[PBEsol on r²SCAN geometries] Au [Fm-3m], Cr on Au's site at the top of the slip by 1/6[11-2] on (111) (remark: not checked against measurements): E_seg at the site nearest the fault plane, negative for binding = 0.079 eV, E_seg at the most stable site near the fault, negative for binding = 0.003 eV
[optB86b-vdW on r²SCAN geometries] AlOs [Pm-3m], vacancy-assisted Sn migration, Os sublattice, paired with V_Os, rich limits at the elemental references or the onset of spontaneous vacancy formation, other compounds not considered (remark: the same calculation in r2SCAN missed its lab check; an upper bound; diffusion in real samples may be far faster): Ea for diffusion, equilibrium cv, Os-rich = 4.13 eV, Ea for diffusion, equilibrium cv, Al-rich = 3.39 eV
[DFT-r2SCAN] a-In–Ga–Zn–O with cation ratio In:Ga:Zn = 1:2:1, O atom (bonded to 2 Ga and 1 Zn; 3.68 Å from the defect) at an O vacancy (charge 0; the missing O was bonded to 1 In, 1 Ga and 1 Zn; nearest metals Ga at 1.6 Å, Zn at 1.8 Å, In at 2.5 Å, Zn at 3.2 Å and Ga at 3.3 Å) (remark: not checked against measurements; a learned potential made the glass; with the core hole its sign may differ): initial-state O 1s core-level shift (CLS) from the mean O binding energy in the defect-free film = 0.09 eV, O 1s binding energy shift in the initial-state approximation, relative to the same atom without the defect = -0.01 eV
[transition-state theory on RPBE//r²SCAN+rVV10] α-cristobalite SiO2(101) with 4.9 single silanols per nm², reaction O-Zr(NEtMe)3* → O-ZrH(NEtMe)2* + MeN=CHMe (β-hydride elimination; following O-H* + Zr(NEtMe)4 → O-Zr(NEtMe)3* + HNEtMe; the grafted Zr is bonded to one O and one OH of the surface), 1.63 nm² cell (remark: not checked against measurements): log₁₀[k(100 °C)/s⁻¹] for the barrier-crossing step = -5.7, log₁₀[k(200 °C)/s⁻¹] for the barrier-crossing step = -1.9, log₁₀[k(300 °C)/s⁻¹] for the barrier-crossing step = 0.7, log₁₀[k(400 °C)/s⁻¹] for the barrier-crossing step = 2.5
[DFT-r2SCAN] amorphous InZnO_x (In/Zn = 1/2), O atom (bonded to 1 In and 3 Zn; 3.27 Å from the defect) at an O vacancy (charge +2; the missing O was bonded to 2 In and 2 Zn; nearest metals In at 2.4 Å, Zn at 2.5 Å, Zn at 2.7 Å, In at 2.8 Å and Zn at 2.9 Å) (remark: such values missed their lab check; a learned potential made the glass; includes a lasting rearrangement of the glass): ¹⁷O quadrupole coupling C_Q (eQV_zz/h) = 2.32 MHz, quadrupolar asymmetry parameter ηQ = 0.32
[DFT-PBEsol] hydroxylated (0001) surface of α-Al₂O₃ at a bridging OH coverage of 15.3 nm⁻², band of the bend of OH bonded to two Al and Ru (mixed with the bend of OH bonded to two Al; the highest in wavenumber of 3 such; one mode per cell) at the reacting site after the step O-H* + RuCp2 → O-Ru(C5H5)* + CpH, cell area 1.4 nm² (remark: such values missed their lab check in r2SCAN+rVV10; the product may have lower forms): harmonic vibrational wavenumber ν̃ = 1091 cm-1
[LC-ωPBE-D3(BJ)/SMD//B3LYP-D4] aqueous reaction of water with the TiO₂ model cluster Ti(OH)₃-OTi(OH)₃ that breaks the Ti–O bond, hydrolyzed in pure water, 6 more waters included explicitly (remark: this method missed its lab check; the metal has fewer neighbors than in many solids, so may react far more easily than its film; the metal may hold too few waters; ωB97M-V's barriers on metals are below measured ones; forms with a further bridge, which can be much lower, were left out): effective activation Gibbs energy at 25 °C (maximum rise above the lowest preceding minimum, reactants included) = 27.7 kJ mol⁻¹, decadic logarithm of the Eyring–Polanyi rate per bond in s⁻¹ at 25 °C in neat water = 7.9
[RPBE//rev-vdW-DF2] reaction Ni(CH2CHCH2)Cp(g) + 3 SiH4(g) → NiSi2(s) + CpH(g) + SiH3CH2CHCH2(g) + 4 H2(g) (remark: this method missed its lab check, putting depositions too far uphill): reaction energy (electronic) = -1.72 eV, Gibbs reaction energy at 200 °C, all gases at 1 bar each = -2.82 eV, Gibbs reaction energy at 300 °C, all gases at 1 bar each = -3.05 eV, Gibbs reaction energy at 400 °C, all gases at 1 bar each = -3.28 eV